Simulation summary

| Formula | Space group | Case | Theory | Remark | Result |
|---|---|---|---|---|---|
| Ni vacancy on Si-terminated fluorite NiSi2(111) | - | ideal cut, lowest-energy termination | DFT (r2SCAN) | not checked against measurements; which defect holds an off-stoichiometry is unsure; a lower form of the defect may exist; this ideal face wouldn't be stable in equilibrium | E<sub>f</sub>^eff at 300 °C (relative to stoichiometric bulk) 0.64 eV |
| zinc blende GaAs | F-43m | Cl<sub>As</sub>, charge +2, no free-carrier scattering, 1e20 defects/cm³, 300 K, relaxation-time approximation | HSE06 (partly with r2SCAN force constants) + T-matrix and Boltzmann transport | the same calculation in r2SCAN missed its lab check on dopants that give free carriers; the defect's scattering is probably a little low; rough, as a distortion around the defect is nearly unstable | frequency at which the cumulative κ<sub>L</sub> reaches 50% of its total 2.0 THz; phonon mean-free-path threshold below which 50% of heat conduction occurs 49 nm |
| underdense amorphous InGaZnO<sub>4</sub> of density 4.75 g/cm³ | - | O atom (bonded to 2 In and 1 Zn; 3.63 Å from the defect) at an O vacancy holding two H (charge +2; as one H on metal and a hydroxyl; the missing O was bonded to 1 In and 3 Zn; nearest metals Zn at 1.9 Å, In at 1.9 Å, Zn at 2.0 Å, Zn at 3.1 Å and Zn at 3.2 Å) | DFT (r2SCAN) | such values missed their lab check; a learned potential made the glass; the sign means little, as η is near 1 | ¹⁷O NMR quadrupolar coupling parameter C_Q 3.50 MHz; EFG asymmetry parameter η 0.97 |
| otherwise H-terminated 4H-SiC(0001) | - | reaction B(CH3)3(g) → B(CH3)2* + CH3* (dissociative adsorption) at two neighbouring top atoms (bare Si and bare Si), 0.98 nm² cell | HSE06-D3(BJ)//r2SCAN+rVV10 | r2SCAN+rVV10 missed its lab check on barriers; a spin crossing wasn't calculated | activation barrier from the adsorbed state 0.10 eV; reverse reaction barrier 1.96 eV; overall activation energy, largest rise from any state to a later one 0.10 eV |
| Hf_Zr in free-standing monolayer 1T-ZrSe<sub>2</sub> | - | - | r2SCAN+rVV10 | the carrier is lower when delocalised; such values missed their lab check | transition level ε(2+/0) measured from the VBM -0.73 eV; transition level ε(2+/0) measured down from the CBM 1.57 eV; ε(+2/0) vs. vacuum -6.72 eV |
| hydroxylated α-Al<sub>2</sub>O<sub>3</sub>(0001) slab carrying 15.3 bridging OH groups per square nanometer of surface | - | Cl atom (in Cl3Ti; bonded to Ti; accepting an H bond from O; Cl-Ti 2.34 Å) of the adsorbed product of the step O-H* + TiCl4 → O-TiCl3* + HCl, coverage 0.73 per nm² | r2SCAN ΔSCF on r2SCAN+rVV10 geometries | its lab check passed, but had no case like this; the product may have lower forms | Cl 2p3/2 binding energy (referenced to the vacuum level of the adsorbate-free surface, calibrated to one measured line) 202.03 eV |
| bare Ru(0001) | - | inhibitor layer of FC6H4NH2 (bound by FC6H4NH2 → C6H5NF* + ½ H2), 1.57 nm² cell | RPBE//r2SCAN+rVV10 | r2SCAN+rVV10 missed its lab check on layers' densities and losses | reaction energy per additional molecule on increasing the coverage from 0 to 0.6 nm⁻² -0.25 eV; reaction energy per additional molecule on increasing the coverage from 0.6 to 1.3 nm⁻² -0.06 eV; reaction energy per additional molecule on increasing the coverage from 1.3 to 1.9 nm⁻² 0.17 eV; reaction energy per additional molecule on increasing the coverage from 1.9 to 2.5 nm⁻² 0.63 eV; reaction energy per additional molecule on increasing the coverage from 2.5 to 3.2 nm⁻² 1.61 eV |
| bare monoclinic HfO2(001) | - | surface Hf atom (bonded to 6 O; 0.9 Å below the adsorbate-free surface's top heavy atom) beside reacted HCl (split into Cl (on Hf) and H (on O)), coverage 0.95 per nm² | HSE06 ΔSCF on r2SCAN+rVV10 geometries | its lab check passed, but had no case like this; the surface is metastable, as it has a lower form; other products may be lower; less sure for a transition metal in a compound | Hf 4f7/2 core-level shift with respect to the substrate line 0.05 eV |